thermal atomic layer deposition of Mo on the (111) face of molybdenum from bis(cyclopentadienyl)molybdenum(IV) dihydride and then O₃, doses: 10 Pa for 2 s then 100 Pa for 10 s, with 5 s purges / a mean-field microkinetic model on rev-vdW-DF2 (worse than guessing on published processes) (remark: this model missed its lab check; the growth of metal is probably false, as such processes give oxides; the precursor already loosens a ligand as it lands; the model has no sink for the precursor's carbon, so any that stays limits growth; saturation is unsure, as dense layers rebuild the surface; by-products leave only because the model's crowding weakens their binding; self-limited growth) / net Mo growth per cycle (300 °C): 2.4 atoms/nm² / net Mo growth per cycle (400 °C): 2.5 atoms/nm²